GGA-PBEsol predicts that V4Mo3Ir (P4/mmm) has an average volume per atom of 14 Å³ per atom. SevenNet-0 (machine-learned potential) predicts that RuBi2O6 (C2/m) (+1.6% biaxial strain in the (100) plane) has an average volume per atom of 14 Å³ per atom. GGA-PBEsol gives Hf15Ru (Pm-3m) a DOS within ~0.4 eV of E_F of 1.355 states/eV per atom. LDA gives PbSn2Se2Te (Cmc21) (remark: doubtful: it includes the strain energy of another functional's geometry) a ΔE_f of -0.4 eV per atom.